Computed values

crystal  space group  functional  calculated smallest direct gap [eV]
LuRbS₂  R3̄m, #166  HSE  4.120